First-principles data

crystal; system; functional; remark; result
elementary step SiClN(CH3)2* → N(CH3)2* + SiCl* over silicon-terminated ZrSi2(021) indexed with c < a < b; -; harmonic transition-state theory on r2SCAN+rVV10//rev-vdW-DF2; the same calculation in rev-vdW-DF2 missed its lab check on barriers; "log10 of the forward rate constant in s⁻¹ (200 °C) 8.6; log10 of the forward rate constant in s⁻¹ (300 °C) 9.4; log10 of the forward rate constant in s⁻¹ (400 °C) 10.0; log10 of the backward rate constant in s⁻¹ (300 °C, per site at unit coverages) 1.9"
the reaction Mo(CH2CHCH2)Cp(CO)2* + O* → Mo(cyclo[CCHCHCHCH])(CH2CHCH2)(CO)2* + OH* on Mo(110); -; harmonic transition-state theory on rev-vdW-DF2; this method missed its lab check on barriers; "log10 of the forward rate constant in s⁻¹ (200 °C, per site at unit coverages) -3.5; log10 of the forward rate constant in s⁻¹ (300 °C, per site at unit coverages) -0.7; log10 of the forward rate constant in s⁻¹ (400 °C, per site at unit coverages) 1.3; log10 of the backward rate constant in s⁻¹ (300 °C, per site at unit coverages) 2.0"
decomposition of adsorbed CCCCC to adsorbed CCC and adsorbed C2 on the Ir(211) surface; -; harmonic transition-state theory on r2SCAN+rVV10//rev-vdW-DF2; the same calculation in rev-vdW-DF2 missed its lab check on barriers; "log10 of the forward rate constant in s⁻¹ (200 °C) 1.4; log10 of the forward rate constant in s⁻¹ (300 °C) 3.4; log10 of the forward rate constant in s⁻¹ (400 °C) 4.8; log10 of the backward rate constant in s⁻¹ (300 °C, per site at unit coverages) -4.4"
decomposition of adsorbed CH2CCH2 to adsorbed CH2C and adsorbed CH2 on the Cu(111) surface; -; harmonic transition-state theory on r2SCAN+rVV10//rev-vdW-DF2; the same calculation in rev-vdW-DF2 missed its lab check on barriers; "log10 of the forward rate constant in s⁻¹ (200 °C) 0.8; log10 of the forward rate constant in s⁻¹ (300 °C) 3.0; log10 of the forward rate constant in s⁻¹ (400 °C) 4.5; log10 of the backward rate constant in s⁻¹ (300 °C, per site at unit coverages) 9.6; log10 of the reaction probability per collision from the gas (300 °C) -5.5"
reaction Ni(CH3C(CH2)CH3)(tmeda)Cl* → Ni(tmeda)Cl* + CH3C(CH2)CH3* on Al/Ni-terminated NiAl(110); tmeda: tetramethylethylenediamine; harmonic transition-state theory on optB88-vdW//rev-vdW-DF2; "the same calculation in rev-vdW-DF2 missed its lab check on barriers; further bonds break past the saddle"; "log10 of the forward rate constant in s⁻¹ (200 °C) 7.1; log10 of the forward rate constant in s⁻¹ (300 °C) 8.3; log10 of the forward rate constant in s⁻¹ (400 °C) 9.2; log10 of the backward rate constant in s⁻¹ (300 °C, per site at unit coverages) -1.8"
surface reaction CuH(ads) → Cu(ads) + H(ads) on Al-terminated θ-CuAl2(001); -; harmonic transition-state theory on RPBE//rev-vdW-DF2; the surface itself rearranges; "log10 of the forward rate constant in s⁻¹ (200 °C) 8.3; log10 of the forward rate constant in s⁻¹ (300 °C) 9.1; log10 of the forward rate constant in s⁻¹ (400 °C) 9.8"
Ru(C2H5)Cl3* → Ru(C2H4)Cl3* + H* on Ru(0001); -; harmonic transition-state theory on r2SCAN+rVV10//rev-vdW-DF2; the same calculation in rev-vdW-DF2 missed its lab check on barriers; "log10 of the forward rate constant in s⁻¹ (200 °C) 7.8; log10 of the forward rate constant in s⁻¹ (300 °C) 8.6; log10 of the forward rate constant in s⁻¹ (400 °C) 9.3; log10 of the backward rate constant in s⁻¹ (300 °C, per site at unit coverages) 2.6"
O2(a) → 2 O(a) over Rh(111) predosed with O to 9.9 atoms/nm²; surface cell area 1.01 nm²; harmonic transition-state theory on rev-vdW-DF2; "this method missed its lab check on clean surfaces' barriers; the layer rearranges into a higher form than its reference, and a lower one may exist; the search may have missed a lower arrangement of the layer"; "log10 of the forward rate constant in s⁻¹ (200 °C) 6.8; log10 of the forward rate constant in s⁻¹ (300 °C) 7.9; log10 of the forward rate constant in s⁻¹ (400 °C) 8.6; log10 of the backward rate constant in s⁻¹ (300 °C, per site at unit coverages) -1.8"